Computed values

β-ZrF$_{4}$(100) slab with one ZrF$_{4}$ unit added, reaction Zr* + 4 F* + 4 Ga(NMe2)3(g) → Zr(NMe2)4(g) + 4 GaF(NMe2)2(g) at the added Zr atom (originally bonded to 6 F), 1.54 nm² supercell; rev-vdW-DF2//r²SCAN+rVV10 (remark: r2SCAN+rVV10 missed its lab check on which materials etch); net reaction energy per atom removed: 3.27 eV
amorphous-phase ZrF$_{4}$, reaction Zr* + 4 F* + 3 SiI4(g) → Zr vacancy + ZrFI3(g) + 3 SiFI3(g) at a top Zr atom (originally bonded to 6 F), 1.39 nm² supercell; rev-vdW-DF2//r²SCAN+rVV10 (remark: r2SCAN+rVV10 missed its lab check on which materials etch; one site of one small amorphous model); net reaction energy per atom removed: 1.92 eV
GaF$_{3}$(01$\bar{1}$2) (6-fold coordinated site), reaction Ga* + 3 F* + Si(CH3)3(OCH3)(g) → Ga vacancy + GaF2(OCH3)(g) + SiF(CH3)3(g) at a top Ga atom (originally bonded to 6 F), 2.01 nm² supercell; ωB97M-V//r²SCAN+rVV10 (remark: r2SCAN+rVV10 missed its lab check on which materials etch); net reaction energy per atom removed: 4.08 eV
fluorinated α-Al2O3(0001), with 15.3 F per nm², reaction Al* + 3 F* + 2 N2H4(g) → Al vacancy + AlF3(N2H4)2(g) at a top Al atom (originally bonded to 3 O and 3 F), 1.37 nm² cell; ωB97M-V//r²SCAN+rVV10 (remark: not checked against measurements); net reaction energy per atom removed: 1.82 eV
SnF$_{4}$(s) (I4/mmm), etch reaction SnF4(s) + 3 CH3COOH(g) → SnF(CH3COO)3(g) + 3 HF(g); rev-vdW-DF2//r²SCAN+rVV10 (remark: only r2SCAN+rVV10 has a lab check's verdict); net reaction energy per atom removed: 0.84 eV